Calculated properties

With DFT (r2SCAN), we obtain for the scandium chromium sulfide Sc6CrS8 (I4/mmm) a rigidity modulus of 59.6 GPa, an elastic modulus of 148 GPa, a Poisson ratio (ν) of 0.24, a ρ_calc of 3.45 g/cm3, a bulk modulus of 93.7 GPa and a universal anisotropy index A^U of 0.64.
Calculations on HfCu2Zn3 (P63/mmc) with DFT (r2SCAN) yield an unscreened free-carrier plasma energy ħω_p of 4.81 eV, a lowest principal unscreened plasma frequency of 3.87 eV, a lowest bulk plasmon energy of 14.17 eV, a Q_LSP (−ε′/ε″) at 633 nm of 0.46, a fraction of incident sunlight absorbed by an opaque specimen of 37 % and a light transmittance τv of a 10 nm layer of 27 %.
With r2SCAN shifted to the HSE06 gap, we obtain for the rubidium lithium ruthenium fluoride Rb2LiRuF6 (Fm-3m) a direct contribution to the absorption coefficient at 589 nm of 0.00 per μm and a η_max of an ideal 0.5 μm thick solar cell (direct transitions only) of 0.3 %.
With r2SCAN+rVV10, we obtain for Sr2MgTe3 (Pnma) an average volume per atom of 33.8 Å^3/atom.